Calculated properties

With PBEsol, we obtain for the (101) surface of Bi2O2Te (space group I4/mmm) (3.8 Å film) a CBM depth below vacuum of 3.69 eV. With HSE06@PBE, we obtain for a sheet of In2TeSe (space group R3m) (2 layers) (remark: doubtful) a CBM depth below vacuum of 4.08 eV. Calculations on a (11-20)-oriented surface of Cd2HgS2Se (space group #156) (8.5 Å thin film) with HSE06@PBE yield a CBM depth below vacuum of 4.42 eV. With PBEsol, we obtain for a sheet of GeSb2STe3 (remark: doubtful) a CBM depth below vacuum of 4.06 eV. Calculations on the (11-20) surface of GaAlSb2 (space group P3m1) (11.0 Å film) with PBE0@PBE yield a CBM depth below vacuum of 3.44 eV. Calculations on a (11-20)-oriented surface of Ti2PBr (space group #187) (5.0 Å thin film) with PBE yield a CBM depth below vacuum of 4.16 eV. Calculations on a (0 1 0)-oriented surface of Rh2O3(II)-type In2O3 (5.6 Å thin film) with PBE yield a CBM depth below vacuum of 5.66 eV. Measurements on In2O3 (Ia-3) find an electron affinity of 4.45 eV. Calculations on a (11-20)-oriented surface of LiAlS2 (space group #156) (11.3 Å thin film) with rev-vdW-DF2 yield a CBM depth below vacuum of 3.79 eV. Calculations on a (1 0 0)-oriented surface of SiGe (space group #51) (hydrogen-terminated film, 7.9 Å thick) with HSE06@PBE yield a CBM depth below vacuum of 3.06 eV. With LDA, we obtain for a (1 1 0)-oriented surface of ZrSnS4 (space group #74) (5.1 Å thin film) a CBM depth below vacuum of 5.28 eV. Calculations on the (10-10) surface of KAlMo2O8 (space group P-3m1) (9.7 Å film) with PBE yield a CBM depth below vacuum of 5.74 eV. Calculations on a (11-20)-oriented surface of ferroelectric LiNbO3 (7.6 Å thin film) with PBEsol yield a CBM depth below vacuum of 4.39 eV. In experiments on LiNbO3 (R3c), the electron affinity is 1.5 eV. Calculations on the (11-20) surface of Ga2NP (space group P3m1) (7.0 Å film) with PBEsol yield a CBM depth below vacuum of 4.24 eV. Calculations on the (10-10) surface of wurtzite ZnSe (space group P63mc) (6.9 Å film) with PBEsol yield a CBM depth below vacuum of 3.83 eV. Experimentally, ZnSe (F-43m) has an electron affinity of 4.09 eV (approximate value). Calculations on a (10-10)-oriented surface of wurtzite HgS (space group #186) (11.0 Å thin film) with PBE yield a CBM depth below vacuum of 5.13 eV. With PBE, we obtain for a (1 0 0)-oriented surface of In3PAs2 (space group #44) (8.5 Å thin film) a CBM depth below vacuum of 3.96 eV.